Computed values

The band of the scissor of NH2 bonded to Hf (one mode per cell) at the reacting site after the step O-HfI3* + NH3 → O-HfI2(NH2)* + HI (earlier: HfI4 binds at O-H and loses I as HI) on SiO2(101) (α-cristobalite, 4.9 single silanols/nm²) (cell area 1.6 nm²) was studied in r²SCAN+rVV10 (remark: not checked against measurements; the product may have lower forms), where its absolute IR intensity A per cell (E-field perpendicular to the surface) equals 6.4 km/mol.